Computed values

## wurtzite AlN in P63mc, Cr on Al's site, charge 0, spin 3/2, about Cs symmetry, nucleus: Al with 4 N at 1.88 to 1.89 Å, 3.05 Å from the atom with the most spin
PBEsol on HSE06 geometries results
quadrupole coupling constant CQ(²⁷Al): 2.23 MHz
site spin magnetisation (Voronoi-cell integration): 0.005 electrons